Calculated properties

reduced-density amorphous InGaZnO4 (ρ = 5.24 g cm⁻³), O atom (bonded to 1 In, 1 Ga and 1 Zn at 1.85 to 2.08 Å), defect-free, melt-quenched sample 8; LAK on r2SCAN geometries (remark: such values missed their lab check; a learned potential made the glass); NQCC C_Q for ¹⁷O: 4.51 MHz